{"formula": "monoclinic C₁₂H₂₄N₂O₂", "sg": "P2₁/c", "xc": "r2SCAN+rVV10 shifted to the HSE06 gap", "index of refraction at 589 nm along a principal axis tilted 20° from a": 1.61, "589 nm refractive index for polarization 30° off the c-axis": 1.62, "refractive index nb at 589 nm": 1.64}
{"formula": "orthorhombic Am₂MnO₇Sb", "sg": "Imma", "xc": "r2SCAN+U", "Mn 3d PDOS at EF (states/eV/Mn atom)": 0.29, "Am 6d PDOS at EF (states/eV/Am atom)": 0.046, "Am 5f PDOS at EF (states/eV/Am atom)": 1.47, "Sb 5s PDOS at EF (states/eV/Sb atom)": 0.004, "Sb 5p PDOS at EF (states/eV/Sb atom)": 0.009, "O 2p PDOS at EF (states/eV/O atom)": 0.12}